Compound; Space group; System; Functional; Remark; Defect formation energy [eV]
In3Ga2AlN6; P2; neutral N vacancy (next to 1 Al, 1 Ga and 2 In), 24-atom cell, from the pure elements; optPBE-vdW; doubtful: it includes the strain energy of another functional's geometry; 2.6
monoclinic Zn5S2SeTe2; Cm; neutral selenium interstitial, 30-atom cell, from the pure elements; r2SCAN+SOC; doubtful: it includes the strain energy of another functional's geometry; 1.8
tetragonal Mg4Zr5; I4/mmm; neutral zirconium vacancy (next to 6 Mg and 6 Zr), 27-atom cell, Zr-rich; r2SCAN+rVV10+SOC; doubtful: it includes the strain energy of another functional's geometry; 1.8
NbWCrMn; F-43m; neutral W vacancy, 32-atom cell, from the pure elements; r2SCAN+rVV10; doubtful: it includes the strain energy of another functional's geometry; 4.1